r2SCAN meta-GGA gives Pd6Cu5Te (Immm) a states at the Fermi level of 0.32 per eV per atom. r2SCAN meta-GGA gives HfFePdAl (F-43m) a states at the Fermi level of 0.46 per eV per atom. r2SCAN meta-GGA predicts that theta-CuAl2 has a states at the Fermi level of 0.32 per eV per atom. r2SCAN meta-GGA predicts that Y5Ga2Sb (I4/mcm) has a states at the Fermi level of 0.74 per eV per atom. r2SCAN meta-GGA gives Sc6Ge2Te3S (C2/m) a states at the Fermi level of 0.38 per eV per atom. r2SCAN meta-GGA predicts that NpAsS (P21/m) has a states at the Fermi level of 0.11 per eV per atom. r2SCAN meta-GGA predicts that Hf5NiSn3 (P63/mcm) has a states at the Fermi level of 0.79 per eV per atom. r2SCAN meta-GGA gives W2NiRh (Pmm2) a states at the Fermi level of 0.64 per eV per atom. r2SCAN meta-GGA predicts that Mg3IrSn3 (P63/mmc) has a states at the Fermi level of 0.25 per eV per atom. r2SCAN meta-GGA gives Zr4C2BiP (P-6m2) a states at the Fermi level of 0.46 per eV per atom. r2SCAN meta-GGA predicts that LaIr6Ge3Si (P-6m2) has a states at the Fermi level of 0.33 per eV per atom. r2SCAN meta-GGA gives Hf3Co4P4 (Immm) a states at the Fermi level of 0.24 per eV per atom.